Calculated properties

| Formula | Space group | Functional | Remark | Result | observed |
|---|---|---|---|---|---|
| CuGaO2 co-doped with 10^18.5 cm⁻³ Mg and 10^20.5 cm⁻³ Ag and grown at 950 °C with an anion share of 1 and a Cu share of 1 | - | Our DFT code (r2SCAN) | - | log₁₀ of the hole density in cm⁻³ 19.81; log₁₀ of the solubility C_sol in cm⁻³ 21.46 | - |
| SnSb2Te4 | R-3m | r2SCAN+rVV10 | - | ρ 6.37 g cm⁻³; decomposition energy ΔEd (compound minus competing phases) 0 meV atom⁻¹; crystal binding energy relative to isolated atoms 2.90 eV/atom | density 6.493 g/cm³ (trigonal, calculated from lattice parameters) |
| ScOCl | P4/nmm | HSE06+D3 | - | ΔHf -3.1 eV/atom | ScOCl (Pmmn): formation enthalpy -957.3 kJ/mol (298 K) |
| AgZn2InS4 | I-4 | r2SCAN+rVV10 | - | ρ 4.63 g cm⁻³; decomposition energy ΔEd (compound minus competing phases) 11 meV atom⁻¹; crystal binding energy relative to isolated atoms 3.44 eV/atom | - |
| Sr2Mg2CuP3 | P63/mmc | r2SCAN+rVV10 | - | ρ 3.59 g cm⁻³; decomposition energy ΔEd (compound minus competing phases) 11 meV atom⁻¹; crystal binding energy relative to isolated atoms 3.86 eV/atom | - |
| Si: silicon with 1 Al added and 3 Si removed, in charge state +1, structure 67ad53 | - | r2SCAN | - | energy relative to the starting structure -0.51 eV | - |
| BiTiO3Br | C2/m | optB86b-vdW | - | theoretical band gap Eg 2.3 eV | - |
| GaP:Cd ([Cd] = 1×10¹⁷ cm⁻³, ε = +0.45%) | - | effective-mass theory with HSE06 parameters and dopant level | the next with an even envelope | energy gap to the next level 25.9 meV | - |
| diaspore-type ScO2H | - | r2SCAN | - | net magnetic moment μ 0.0 Bohr magnetons per atom | - |
| InScF6 | R-3 | r2SCAN+rVV10 | - | maximum eigenvalue of the hole effective-mass tensor 10.84 m₀; energy separation between the highest and second-highest valence bands at the VBM k-point 0.07 eV; closest approach in energy of the next band to the lowest conduction band in the vicinity of the CBM 1.03 eV; smallest energy separation to the next band among states near the valence band maximum 0.00 eV | - |
| Ga2AsSb on +2.5%-strained GaInAs2 (cation first, with Ge–Ge pairs) | - | VASP (PBE) | positive if it keeps its carrier in the second material | VBO 0.0471 eV; conduction band offset (CBO) -0.0959 eV | - |
| CuAlS2, doped with 10^15 cm⁻³ Mg, grown at 850 °C with anion share 1 and copper share 1 | - | VASP (PBEsol with hybrid band edges) | - | log₁₀ of the hole density in cm⁻³ 15.77; log₁₀ of the concentration of compensating charges in cm⁻³ 18.49; dopant chemical potential relative to saturation -1.24 eV | - |
| Ga15AlO32H16 | P2 | r2SCAN | - | theoretical band gap Eg 4.1 eV | - |
| Mo2LuRbO8 | P-3m1 | r2SCAN | - | net magnetic moment μ 0.0 Bohr magnetons per atom | - |
| HfCdO3 | R-3 | r2SCAN | - | high-frequency dielectric constant ε∞ 4.29; lowest zone-center optical phonon frequency 106 1/cm; maximum phonon frequency ω_max at Γ (with NAC) 668 1/cm | - |
| CoTl2LiCl6 | Fm-3m | HSE06 | - | theoretical minimum vertical gap between the valence and conduction bands 2.37 eV | - |